Simulation summary

1. Te (P3₁21), uniaxial [0001] strain of +0.5%: PBEsol+D3(BJ) (remark: doubtful: it relaxed to a cell whose proportions differ from the given one's by over 8%) strain energy E_s 0.177 meV/atom, applied uniaxial stress (σ > 0 for tension) 0.332 GPa
2. Sr5Ca3N4Se (Cm): PET-OMat-S (machine-learned potential) Hill-averaged shear modulus G_H 17.49 GPa, VRH Young's modulus 45.84 GPa, frequency of the highest optical mode at Γ in the computed cell 440.0 1/cm, isotropic Poisson ratio (VRH) 0.310, longitudinal wave velocity of the polycrystalline aggregate 4.307 km s⁻¹, aggregate shear-wave velocity V_S 2.259 km s⁻¹
3. Cu₂GeMgTe₄ (I4̄2m), (001) biaxial strain, ε = +3%: MACE-MPA-0 (machine-learned potential) strain energy E_s 7.836 meV/atom, direction-averaged in-plane stress σ_ip (positive for tension) 1.423 GPa
4. BaMgRh2N2 (P4/mmm), on the lattice of CaMgRh2N2: AM05 calculated VBM–CBM gap 0.0 eV